First-principles data

formula	space group	theory	result
FeZr2Ge2	C2/m	DFT (r2SCAN)	formation energy from the elements -0.68 eV atom⁻¹
(3 3 1)-oriented Ga2In6PtO8 surface	Fm-3m	DFT (r2SCAN)	surface energy γ 0.84 J m-2
(0 1 0)-oriented Zn5Pd4Sr2 surface	Fmmm	DFT (r2SCAN)	work function φ 2.52 eV
HfSr6O8	Fm-3m	DFT (r2SCAN)	shear modulus G 59 GPa; modulus of elasticity 147 GPa